Simulation summary

Calculations on CsTa13GaTe4 (Pmmm) with r2SCAN yield a bulk modulus of 66 GPa.
Calculations on a cubic Hf3ReOs2N(100) slab (Fd-3m) with r2SCAN yield a surface energy of 3.00 J/m².
Calculations on an orthorhombic Sr2Pd2Zn(011) slab (Immm) with r2SCAN yield a surface energy of 0.69 J/m².
With r2SCAN+U, we obtain for Na3Dy4BiCu24O32 (Im-3) (remark: 4f moments left out; the magnetic order is undecided) a largest atomic moment of 0.57 μB, a magnetisation of 0.01 T, a size of the spin polarisation at Fermi level of 40 % and a lead of parallel spins over the best other order of -52 meV per magnetic atom.